Computed values

CaMoON2 (P1) by DFT-r2SCAN => single-crystal elastic constant C44 64.3 GPa, single-crystal elastic constant C55 61.1 GPa, single-crystal elastic constant C66 83.8 GPa, single-crystal elastic constant C14 -6.2 GPa, single-crystal elastic constant C15 -15.3 GPa, single-crystal elastic constant C16 -3.0 GPa
FrRhF4 (C2/c) by r2SCAN shifted to the HSE06 gap => calculated absorption threshold measured from the band-gap energy 0.12 eV, direct-transition absorption onset at α = 10 × 10⁴ cm⁻¹ 3.27 eV, coefficient of direct absorption for 589 nm light 0.00 per μm, ideal PCE at 0.5 μm absorber thickness (direct transitions only) 8.4 %
Na9LaSi4S12 (C2) by DFT-HSE06 => calculated fundamental gap including spin–orbit effects 3.48 eV
Li4SrCaSi2O8 (Pbcm) by DFT-r2SCAN => electric field gradient Vzz at Sr 5.64 ×10²¹ V/m², asymmetry parameter of the electric field gradient at Sr 0.41, magnitude of the Sr quadrupole coupling constant 41.6 MHz, highest pure quadrupole resonance frequency of strontium 6.84 MHz, electric field gradient Vzz at Ca -3.03 ×10²¹ V/m², asymmetry parameter of the electric field gradient at Ca 0.23
BaCe2ZnS5 (I4/mcm) by DFT-r2SCAN => single-crystal elastic constant C11 102 GPa, single-crystal elastic constant C12 42.2 GPa, single-crystal elastic constant C13 38.9 GPa, single-crystal elastic constant C33 117 GPa, single-crystal elastic constant C44 37.6 GPa, single-crystal elastic constant C66 37.9 GPa
HfZr3Co2 (Fmm2) by DFT-r2SCAN => DOS at the Fermi level (SOC included) 0.79 per eV per atom, SOC-corrected cohesive energy 5.52 eV atom⁻¹
Sr2LuUO6 (Fm-3m) by r2SCAN+U shifted to the HSE06 gap => direct-transition absorption onset at α = 10 × 10⁴ cm⁻¹ 5.36 eV, coefficient of direct absorption for 589 nm light 0.00 per μm, ideal PCE at 0.5 μm absorber thickness (direct transitions only) 0.0 %
CuAsCl (R-3m) by r2SCAN+rVV10 => V/N 20.6 Å^3/atom
C14H12Br2CoO6 (C2/c) by r2SCAN+rVV10 => net magnetic moment μ 0.09 μ_B/atom
YSc5Mg6 (Immm) by DFT-r2SCAN => worst-axis resistivity scaling figure of merit ρ0 × λ 13.5 ×10⁻¹⁶ Ω m²
BaAgIn3 (I4mm) by DFT-r2SCAN => In 5p electron count per atom (filled states) 2.3, occupied In 5p band center relative to the Fermi level -2.48 eV
Sr2Zn3In6 (P-62m) by DFT-r2SCAN => electric field gradient Vzz at Sr -0.52 ×10²¹ V/m², asymmetry parameter of the electric field gradient at Sr 0.00, magnitude of the Sr quadrupole coupling constant 3.87 MHz, highest pure quadrupole resonance frequency of strontium 0.645 MHz, electric field gradient Vzz at Zn 1.90 ×10²¹ V/m², asymmetry parameter of the electric field gradient at Zn 0.10
Na3PmEr2S6 (C2/m) by DFT-r2SCAN => energy offset between the first and second valence bands 0.00 eV
CoSb2O4 (P42/m) by r2SCAN+U => single-crystal elastic constant C11 67.3 GPa, single-crystal elastic constant C12 57.9 GPa, single-crystal elastic constant C13 38.5 GPa, single-crystal elastic constant C33 125 GPa, single-crystal elastic constant C44 20.9 GPa, single-crystal elastic constant C66 39.0 GPa
FeInUSe3 (Cmcm) by r2SCAN+rVV10 => net magnetic moment μ 0.17 μ_B/atom
LaAl4Cm3O12 (R32) by DFT-r2SCAN => abs(ms) on Cm (SOC) 6.28 μ_B, spin contribution to the total magnetic moment with SOC 6.83 μB per formula unit